Calculations on Bi2In3S7 (Cmc21, #36) with r2SCAN+rVV10 (remark: without LO-TO splitting) yield a top zone-centre optical mode of 308 cm-1.
Calculations on valence-band holes in HfS2 (R-3m, #166) with r2SCAN + spin-orbit coupling (remark: The undoped crystal's own electrons and holes change the coefficient by 10 μV/K or more up to 10¹⁸ per cm³ at 900 K, and the second set's often at heavier doping and lower temperature too. Those values hang on the gap, and on giving electrons and holes the same relaxation time. r2SCAN usually makes a gap too narrow. HSE06 gives these bands a gap of 1.75 eV) yield a maximum power factor per unit relaxation time (PF/τ) at 300 K of 16 ×10¹⁰ W/(m K² s), a maximum power factor per unit relaxation time (PF/τ) at 600 K of 36 ×10¹⁰ W/(m K² s) and a maximum power factor per unit relaxation time (PF/τ) at 900 K of 61 ×10¹⁰ W/(m K² s).
Calculations on conduction-band electrons in Sr6CaHf(BO3)6 (R-3, #148) with r2SCAN + spin-orbit coupling yield a maximum power factor per unit relaxation time (PF/τ) at 300 K of 3.1 ×10¹⁰ W/(m K² s), a maximum power factor per unit relaxation time (PF/τ) at 600 K of 5.2 ×10¹⁰ W/(m K² s) and a maximum power factor per unit relaxation time (PF/τ) at 900 K of 5.3 ×10¹⁰ W/(m K² s).
With DFT-r2SCAN, we obtain for hexagonal Mg3BN3 a rate of change of the top mode's frequency with pressure of 7.0 cm-1/GPa, a γi of the highest-frequency mode of 0.41, a minimum Grüneisen coefficient of vibrational modes with wavenumbers of at least 50 cm-1 of -3.2 and a bulk modulus of 108 GPa.